{"compound": "CdZn4Te5", "space_group": "I-4", "system": "(100) surface, 4.9 Å film", "method": "HISS+SOC", "ionization potential [eV]": 6.03}
{"compound": "rhombohedral BaBiO3", "system": "(10-10) slab, t_film = 3.6 Å", "method": "r2SCAN+SOC", "theoretical band gap [eV]": 1.50}
{"compound": "Hf2Ti2BiSb", "space_group": "I4mm, No. 107", "system": "Ga-for-Sb substitution, site fraction 1/5", "method": "PBEsol", "density of states within about 0.4 eV of the Fermi level [states/eV per atom]": 0.709}
{"compound": "Ru2IrCo", "space_group": "P-6m2, No. 187", "system": "(11-20) slab, t_film = 6.7 Å", "method": "r2SCAN", "surface energy [J/m2]": 2.96}
{"compound": "SrMg5S6", "space_group": "C2/m, No. 12", "method": "PET-OMAD-S (machine-learned potential)", "volume [Å³/atom]": 18.9}
{"compound": "SnSbTe3", "space_group": "P21/m, No. 11", "system": "2D form, number of layers: 2", "method": "LDA", "work function [eV]": 5.11}
{"compound": "Ti2V2CN3", "space_group": "R-3m, No. 166", "method": "r2SCAN", "lattice constant a [Å]": 2.966, "lattice constant c [Å]": 28.93}
{"compound": "TaNbO5", "space_group": "C2", "system": "Cl substituting for O (site 1 of 6), 1 in 20", "method": "LDA", "remark": "doubtful: it includes the strain energy of another functional's geometry", "substitution energy [eV]": 4.16}
{"compound": "K5CuSb2", "space_group": "R-3m, No. 166", "system": "(10-10) slab, t_film = 6.8 Å", "method": "BLYP", "remark": "doubtful: it includes the strain energy of another functional's geometry", "surface energy [J/m2]": 0.45}
{"compound": "ordered CdS0.8Se0.2", "space_group": "I-4, No. 82", "system": "neutral vacancy on the Cd sublattice (next to 4 S), 30 atoms per supercell, pure elements as reference", "method": "LDA", "remark": "doubtful: it includes the strain energy of another functional's geometry", "formation energy [eV]": 4.25}
{"compound": "Cu2SnBr6", "space_group": "R-3, No. 148", "system": "2D form, number of layers: 4", "method": "TM", "electron affinity [eV]": 5.22}
{"compound": "Al5GaN2P3As", "space_group": "Cm", "method": "r2SCAN", "density [g/cm³]": 3.273, "mean distance to the nearest neighbour [Å]": 2.104, "lattice constant a [Å]": 6.234, "lattice constant b [Å]": 10.96, "lattice constant c [Å]": 6.279, "β of the conventional cell [°]": 108.7}
{"compound": "Ca2MgO3", "space_group": "Immm", "system": "(001) surface, 9.8 Å film", "method": "r2SCAN", "ionization potential [eV]": 3.45}
{"compound": "GeSi3C3Sn", "space_group": "P3m1, No. 156", "system": "neutral H interstitial, 48 atoms per supercell, pure elements as reference", "method": "HSE06", "remark": "doubtful: it includes the strain energy of another functional's geometry", "formation energy [eV]": 0.23}
{"compound": "Ca4AgCuN2", "space_group": "Amm2", "system": "(010) surface, 3.5 Å film", "method": "HISS", "theoretical band gap [eV]": 0.60}
{"compound": "Fe3Pt2", "system": "(001) thin film, approximately 9 Å thick, {100} in cubic notation", "method": "LDA", "work function [eV]": 4.87}